DFT results

crystal	space group	system	method	minimum F-Ru distance [Å]	displacement of F from the ideal lattice site [Å]
Ru	No. 194	Cu on one Ru site paired with F displaced from the center of a second, vacant Ru site, 3.44 Å pair in a 96-site cell, parent sites 3.79 Å apart, 2 host atoms common to both first shells, F–Ru coordination number 3	r²SCAN	2.14	0.73